According to HSE06 on r2SCAN geometries, an O atom (bonded to 2 In and 1 Ga; 3.28 Å from the defect) at interstitial H (charge -1; as a hydroxyl; nearest metals In at 2.5 Å, Ga at 2.6 Å, In at 2.8 Å, In at 2.8 Å and Zn at 2.9 Å) in low-density amorphous InGaZnO4 (5.53 g/cm³) (remark: such values missed their lab check; a learned potential made the glass; it may ionize in a larger cell; metals trap two of the electrons, and in HSE06 such forms are almost never as stable as charge +1) has a C_Q(¹⁷O) of 5.99 MHz.
At the HSE06 level, a P_{Si}-V_{O} pair in α-quartz silicon(IV) oxide (P3_221, no. 154) (net spin 0 μB at charge +3 and 1 μB at charge +2, in a metastable form at charge +2) (remark: it has rearranged away from the named sites; the pair isn't bound at some charges; an unsure charge correction) shows a mass-weighted atomic displacement between the relaxed +3 and +2 charge states of 3.62 amu^½ Å and a largest atomic displacement between the +3 and +2 charge states of 0.42 angstrom.